Calculated properties

PBE gives orthorhombic Ga₂AlPAs₂ (Imm2) a lowest optical phonon at the zone centre (negative if imaginary) of 77.40 cm⁻¹.